Computed values

formula  symmetry  case  method  result
thallium cadmium trichloride  Imma  -  r²SCAN  lattice parameter a 7.262 Å; lattice constant b 10.16 Å; lattice constant c 7.408 Å
WMoSSe3  P2/m  sheet, 2 layers  HISS  ionization potential (IP) 6.02 eV
ZnInAl10  C2/m  -  GGA-PBEsol  average DOS within approximately ±0.4 eV of the Fermi level 0.355 states/eV per atom; mixing energy relative to ZnAl5 and InAl5 in the Cmmm structure 9.324 meV atom⁻¹
Mn3Si4  I4/mmm  -  HSEsol  average DOS within approximately ±0.2 eV of the Fermi level 0.208 states/eV per atom; spin polarization near the Fermi level -71.89 %; highest spin moment of any atom 1.232 μB